Formula, Space group, Case, Theory, E_vac − E_F [eV]
Zr5Sn3S (0001), #193, "outermost layer Zr3Sn3, subsurface Zr2S", r2SCAN, 3.91
Ca2PdGe3, P6/mmm, "(10-10) surface, ending in half a plane of Ca over 2 Ge", r2SCAN, 2.44
Nd2CdGe2 (110), #127, "outermost layer half a plane of Cd, subsurface Nd", r2SCAN, 3.54
NiV2S4 (20-1), #12, "outermost layer S, subsurface VS", r2SCAN, 5.25
Bi2IrO6 (100), #7, "outermost layer half a plane of O, subsurface Bi", r2SCAN, 4.86
Ba3Sc2TaO9, P-3m1, "(10-10) surface, ending in half a plane of O over BaScO, 2 O and BaTaO", r2SCAN, 5.46
Mg3MnNi2 (110), #227, "outermost layer half a plane of Ni, subsurface Mg2MnNi2", r2SCAN, 3.90
Y3CuAl3, C2/m, "(001) surface, ending in Y over Cu", r2SCAN, 3.18
Mn2Ni4GaAl (100), #123, "outermost layer MnNi2Ga, subsurface MnNi2Al", r2SCAN, 4.60
Zr5Si2Te, I4/mcm, "(101) surface, ending in half a plane of Zr over Zr and Si", r2SCAN, 3.22
ZnNi2O4 (001), #88, "outermost layer half a plane of Zn, subsurface 2 O", r2SCAN, 5.18
Pd3As (101), #82, "outermost layer Pd, subsurface Pd and PdAs", r2SCAN, 4.67
La5Si2P2, Cmce, "(100) surface, ending in P over 2 La", r²SCAN+rVV10, 3.30
NbCo2B (011), #14, "outermost layer Co, subsurface B", r2SCAN, 4.59
ZrTiBi, I4/mmm, "(110) surface, ending in Ti over ZrBi", r2SCAN, 3.44
Hg4ZnTe5 (01-12), #160, "outermost layer half a plane of Hg, subsurface Te and Zn", r²SCAN+rVV10, 4.21
full-Heusler Co2MnGa (111), -, "outermost layer half a plane of Co, subsurface Mn", r2SCAN, 4.07
Sr3CaIr2O9 (001), #14, "outermost layer half a plane of Sr2Ca2, subsurface O, O, O, O, O, O, Sr2Ir2, O, O, O, O, O, O, Sr2Ir2, O, O, O, O, O, O and Sr2Ca2", r2SCAN, 2.41
LaRhSi2 (010), #63, "outermost layer half a plane of Si, subsurface Si", r2SCAN, 5.25
FeAl (001), #123, "outermost layer Fe, subsurface Al", r2SCAN, 3.74
DyCoGa5 (101), #123, "outermost layer half a plane of Dy, subsurface Ga", r2SCAN, 3.61
Nb3In (100), #223, "outermost layer Nb, subsurface Nb2In", r2SCAN, 3.73
Ca3Au3In (101), #62, "outermost layer Ca, subsurface Ca and In", r2SCAN, 3.00
TmIrSn (10-10), #189, "outermost layer Tm, subsurface Ir", r2SCAN, 3.72
ScNiGa2 (021), #63, "outermost layer Sc, subsurface Ga", r2SCAN, 3.93
EuPd2P2 (103), #139, "outermost layer Pd, subsurface P", r2SCAN, 3.99
BaAgInGe2 (101), #119, "outermost layer half a plane of Ba, subsurface In", r2SCAN, 2.86
TmRhSn, P-62m, "(11-20) surface, ending in 2 Tm over Sn", r2SCAN, 3.48
NiAs-type CoSe (0001), -, "outermost layer half a plane of Se, subsurface Co", r2SCAN, 5.26
SrPtSbO6 (10-10), #149, "outermost layer Sb, subsurface 2 O", r2SCAN, 5.93
Mn3Co4Ge (101), #139, "outermost layer half a plane of Ge, subsurface Co", r2SCAN, 4.47
perovskite Ti3AlN (111), -, "outermost layer Ti3Al, subsurface N", r2SCAN, 4.54